{"formula": "Cs₂KRh(CN)₆", "sg": "P2₁/c, No. 14", "xc": "r²SCAN+SOC", "valence-band spin splitting Δ_v [meV]": 0.00, "spin-splitting parameter α of the valence band [eV Å]": 0.00, "CB spin splitting [meV]": 0.00, "k-linear conduction-band spin-splitting coefficient [eV Å]": 0.00}
{"formula": "Li₂PbF₆", "sg": "P3̄1m, No. 162", "xc": "r²SCAN+SOC", "valence-band spin splitting Δ_v [meV]": 0.00, "spin-splitting parameter α of the valence band [eV Å]": 0.00, "CB spin splitting [meV]": 0.00, "k-linear conduction-band spin-splitting coefficient [eV Å]": 0.00}
{"formula": "KBi₄F₁₃", "sg": "I4̄, No. 82", "xc": "r²SCAN+SOC", "valence-band spin splitting Δ_v [meV]": 3, "CB spin splitting [meV]": 22}
{"formula": "CsRbPbF6", "sg": "P312", "xc": "r²SCAN+SOC", "valence-band spin splitting Δ_v [meV]": 34, "CB spin splitting [meV]": 0.00}
{"formula": "Ba₃W₂O₉", "sg": "R3̄c, No. 167", "xc": "r²SCAN+SOC", "valence-band spin splitting Δ_v [meV]": 0.00, "spin-splitting parameter α of the valence band [eV Å]": 0.00, "CB spin splitting [meV]": 0.00, "k-linear conduction-band spin-splitting coefficient [eV Å]": 0.00}
{"formula": "Sr₃CoInO₆", "sg": "R3̄c, No. 167", "xc": "r²SCAN+SOC", "valence-band spin splitting Δ_v [meV]": 0.00, "spin-splitting parameter α of the valence band [eV Å]": 0.00, "CB spin splitting [meV]": 0.00, "k-linear conduction-band spin-splitting coefficient [eV Å]": 0.00}
{"formula": "batisite (Na₂BaTi₂Si₄O₁₄)", "sg": "Ima2, No. 46", "xc": "r²SCAN+SOC", "valence-band spin splitting Δ_v [meV]": 0.00, "CB spin splitting [meV]": 0.00}
{"formula": "AgAlO₂", "sg": "I4̄2d, No. 122", "xc": "r²SCAN+SOC", "valence-band spin splitting Δ_v [meV]": 32, "CB spin splitting [meV]": 0.00}